Calculated properties

RPBE//PBE0-D3(BJ) gives the gas-phase reaction Al(C2H5)2(EtCp) → Al(C2H5)2(CH3) + cyclo[C(CH2)CHCHCHCH] (remark: not checked against measurements) a reaction enthalpy at 298 K of 86.2 kJ/mol.